r²SCAN run on B3CaW (#11) finished: maximum ρλ over the transport axes = 31.7 ×10⁻¹⁶ Ω m²
r²SCAN run on Au2Ca2In3 (#12) finished: maximum ρλ over the transport axes = 20.1 ×10⁻¹⁶ Ω m²
r²SCAN run on AsCoSc (#189) finished: maximum ρλ over the transport axes = 73.9 ×10⁻¹⁶ Ω m²
r²SCAN run on HfMo2Nb6 (#12) finished: maximum ρλ over the transport axes = 11.2 ×10⁻¹⁶ Ω m²